Calculated properties

Formula, Case, Method, Remark, Result
individual Re atom on a free-standing 1H-WSe2 membrane with a single-atom W vacancy, -, rev-vdW-DF2 on r2SCAN+rVV10 geometries, the same calculation in r2SCAN+rVV10 missed its lab check; a second code binds it more weakly, "E_ads at the most favorable site, referenced to the isolated atom, positive for binding 11.75 eV"
Nb in place of one Ti atom 1.0 Å below the Si-terminated C54-TiSi2(111) surface, axes a < b < c, BEEF-vdW on rescaled rev-vdW-DF2 geometries, "the same calculation in rev-vdW-DF2 missed its lab check on pure metals; the clean surface is partly reconstructed; reference state: run without spin, though it may be magnetic", "E_seg (vs. equivalent site 4.7 Å deep, negative when this site is preferred) 0.17 eV"